Task: estimate the r2SCAN+rVV10 result for the reaction SiH2Cl* + H* → SiH2* + HCl(g) (elimination from an adsorbed fragment; the group's Cl leaves with the other site's H) at the two atoms of one dimer (Ge-SiH2Cl and Ge-H) on Ge(001)-(2×1) with all other surface sites capped by H (slab model with a 2.56 nm² lateral cell) (remark: not checked against measurements; a lower path may exist).
Answer: activation energy relative to the initial point of the path 2.72 eV

Task: estimate the hybrid DFT (HSE06) result for N on O's site with added H near the interface of amorphous Al2O3 on amorphous InGaZnO4 (2.7 Å into the amorphous Al2O3 from interface 1) (remark: one site in one model; shallow levels aren't counted; the passivant doesn't stay bonded at the defect; includes a wider rearrangement of the stack; a more oxidized form may be more stable; its depth differs with its charge).
Answer: equilibrium charge state for EF = E_VBM of a-InGaZnO4 6 e and stable charge state at the CBM of amorphous InGaZnO4 0.00 e

Q: What does RPBE//rev-vdW-DF2 give for decomposition of SiH3CH3* to CH3* + SiH3* on t-MoSi2(112) with Si termination and a precoverage of 6.5 Br/nm² (slab area 1.24 × 10⁻¹⁴ cm² per cell) (remark: the surface itself rearranges; the layer has a lower arrangement that the search missed; the layer rearranges into a higher form than its reference, and a lower one may exist; the reactant is unbound in this method, so this means little)?
A: The forward activation barrier from the adsorbed reactant is 3.38 eV.

Task: estimate the PBEsol on HSE06 geometries result for Mn on the Al site in 2H-AlN (charge +2, spin 1, about C3v symmetry, nucleus: Mn with 4 N at 1.80 to 1.81 Å, part of the defect and with the most spin).
Answer: atomic spin population (Voronoi partitioning) 1.765 electrons